Computed values

Crystal	Space group	Case	Functional	Remark	Result
Ni2Al3	P-3m1	interstitial Ti	r2SCAN	not checked against measurements	formation energy above that of the most favorable Ti site, at the Ni-rich extreme where the formation energy of a native defect falls to zero 0.00 eV; formation energy above that of the most favorable Ti site, at the Al-rich extreme where the formation energy of a native defect falls to zero 0.00 eV; formation energy above that of the most favorable Ti site, for chemical potentials at the middle of their allowed range 0.00 eV
Ru₂Al₃	No. 139	Ru-site Ti	r2SCAN	not checked against measurements	formation energy above that of the most favorable Ti site, at the Ru-rich extreme where the formation energy of a native defect falls to zero 3.64 eV; formation energy above that of the most favorable Ti site, at the Al-rich extreme where the formation energy of a native defect falls to zero 0.09 eV; formation energy above that of the most favorable Ti site, for chemical potentials at the middle of their allowed range 1.86 eV
Al₃Zr	No. 139	Al-site Ti, Wyckoff position 4c (Al), D0_23 phase	r2SCAN	not checked against measurements; it's magnetic in only some functionals	formation energy above that of the most favorable Ti site, at the Al-rich extreme where the formation energy of a native defect falls to zero 3.70 eV; formation energy above that of the most favorable Ti site, at the Zr-rich extreme where the formation energy of a native defect falls to zero 0.71 eV; formation energy above that of the most favorable Ti site, for chemical potentials at the middle of their allowed range 1.83 eV
Ni₂Si	No. 62	Ni-site Ti, 4c Ni position, closest atom Si at 2.29 Å	PBEsol	not checked against measurements	formation energy above that of the most favorable Ti site, at the Ni-rich extreme where the formation energy of a native defect falls to zero 1.87 eV; formation energy above that of the most favorable Ti site, at the Si-rich extreme where the formation energy of a native defect falls to zero 0.47 eV; formation energy above that of the most favorable Ti site, for chemical potentials at the middle of their allowed range 0.47 eV